Computed values

Crystal & System & Method & Remark & Ground-state Bader charge of Al [e] & Final-state Bader charge of Al, including the core-hole charge [e] \\
\hline
amorphous Al2O3 with 7.2 OH per nm² & surface Al atom (bonded to 5 O, and to O of the adsorbate; 1.8 Å below the adsorbate-free surface's top heavy atom) beside intact adsorbed 2,2,6,6-tetramethyl-3,5-heptanedione (enol), coverage 0.45 per nm² & r2SCAN on r2SCAN+rVV10 geometries & one small patch, and a learned potential made the glass; the surface is metastable, as it has a lower form & 2.53 & 2.99 \\